DFT results

DFT (PBEsol) run on In3SnBi (C2/m), (001) surface, 10.6 Å film finished: E_surf = 0.43 J/m2
EAM (force field) run on ZrAu3 (Pmmn), (100) surface, 9.6 Å film finished: E_surf = 0.99 J/m2
r2SCAN+rVV10 run on SrCoSi (P4/nmm), (100) surface, 9.7 Å film finished: E_surf = 1.34 J/m2
DFT (PBEsol) run on LuYO4 (Cm), (010) surface, 7.3 Å film finished: E_surf = 1.42 J/m2
DFT (PBEsol) run on RuPt8(1 1 0) slab (I4/mmm), slab thickness = 5.9 Å finished: E_surf = 2.12 J/m2
DFT (r2SCAN) run on GeSiCSn(1 0 0) slab (Pmm2), slab thickness = 9.0 Å finished: E_surf = 0.93 J/m2
DFT (PBEsol) run on Ta2Nb2Mn(0 0 1) slab (I4/mmm), slab thickness = 8.1 Å finished: E_surf = 3.04 J/m2
PET-OMat-S (machine-learned potential) run on MgCo3Al2(1 1 0) slab (P4/mmm), slab thickness = 6.1 Å finished: E_surf = 1.92 J/m2